Calculated properties

| crystal | space group | system | method | result |
|---|---|---|---|---|
| cubic ordered Hf₀.₇₅Ti₀.₂₅N | Pm-3m | [111] axis strained by +2.4%, remaining dimensions unchanged | PBEsol | mean distance to the closest neighbouring atom 2.236 Å; smallest first-neighbour distance of hafnium 2.236 Å; longest Hf–neighbour distance in the first coordination sphere 2.236 Å |
| VSnSe₃S | - | atomically thin sheet, biaxial strain ε∥ = -1.6% | PBEsol | mean distance to the closest neighbouring atom 2.443 Å; thickness d from the bottommost to the topmost atom 3.125 Å; smallest first-neighbour distance of sulfur 2.293 Å; longest S–neighbour distance in the first coordination sphere 2.293 Å |
| rhombohedral Ga₂O₃ | R-3 | [0001] axis strained by +2.4%, remaining dimensions unchanged | PBEsol | mean distance to the closest neighbouring atom 1.931 Å; smallest first-neighbour distance of oxygen 1.911 Å; longest O–neighbour distance in the first coordination sphere 2.143 Å |
| trigonal TaMoS₂Se₂ | P3m1 | shear strain of +2.25% between the [1-100] and [11-20] directions | PBE+D3(BJ) | mean distance to the closest neighbouring atom 2.468 Å; smallest first-neighbour distance of selenium 2.531 Å; longest Se–neighbour distance in the first coordination sphere 2.589 Å |
| monoclinic Ta₂Nb₂AsP₃ | C2 | [010] axis strained by -3%, remaining dimensions unchanged | PBEsol | mean distance to the closest neighbouring atom 2.499 Å; smallest first-neighbour distance of phosphorus 2.480 Å; longest P–neighbour distance in the first coordination sphere 2.536 Å |
| Zr₂VSe₆ | - | atomically thin sheet | PBE | mean distance to the closest neighbouring atom 2.611 Å; thickness d from the bottommost to the topmost atom 3.264 Å; unit-cell parameter a 3.668 Å; b 18.99 Å; average distance from the Zr site to its 6 nearest neighbors 2.685 Å |
| tetragonal ordered CoGe₀.₅Si₀.₅ | P4/mmm | fixed Ru₂GeSi cell | PBEsol | mean distance to the closest neighbouring atom 2.517 Å; average distance from the Co site to its 14 nearest neighbors 2.732 Å |
| orthorhombic HfSnSe₄ | Imma | fixed HfSnS₄ cell | PBEsol | mean distance to the closest neighbouring atom 2.638 Å; average distance from the Se site to its 3 nearest neighbors 2.659 Å |
| hexagonal La₂Ni₄Zn₃Ge₃ | P6/mmm | +2.4% biaxial strain in (0001), no Poisson relaxation | PBEsol | mean distance to the closest neighbouring atom 2.623 Å; smallest first-neighbour distance of zinc 2.545 Å; longest Zn–neighbour distance in the first coordination sphere 2.704 Å |
| CaPb2 | P63/mmc | on the lattice of CaIn2 | r2SCAN | mean distance to the closest neighbouring atom 3.030 Å; average distance from the Pb site to its 10 nearest neighbors 3.266 Å |
| monoclinic PbSi₅N₈ | Pm | fixed GeSi₅N₈ cell | PBEsol | mean distance to the closest neighbouring atom 1.746 Å; average distance from the Pb site to its 4 nearest neighbors 2.066 Å |
| hexagonal ZrSiC₂ | P6₃mc | fixed TiSiC₂ cell | PBEsol | mean distance to the closest neighbouring atom 1.874 Å; average distance from the Zr site to its 4 nearest neighbors 2.052 Å |
| AgIn4AuSn4 | C2 | +2.4% biaxial strain in the (010) plane, other dimensions held | PBEsol | mean distance to the closest neighbouring atom 2.875 Å; smallest first-neighbour distance of silver 2.879 Å; longest Ag–neighbour distance in the first coordination sphere 2.915 Å |
| tetragonal TiWRuCu | P4mm | fixed TiWAgCu cell | PBEsol | mean distance to the closest neighbouring atom 2.637 Å; average distance from the Ru site to its 14 nearest neighbors 2.857 Å |
| CsPd2F5 | Imma | +2.25% biaxial strain in the (001) plane, other dimensions held | PBE | mean distance to the closest neighbouring atom 2.225 Å; smallest first-neighbour distance of cesium 3.214 Å; longest Cs–neighbour distance in the first coordination sphere 3.340 Å |
| tetragonal HgBa₂CdO₄ | P4/mmm | - | PBEsol | mean distance to the closest neighbouring atom 2.225 Å; unit-cell parameter a 4.221 Å; lattice parameter c 9.090 Å; average distance from the Cd site to its 4 nearest neighbors 2.110 Å |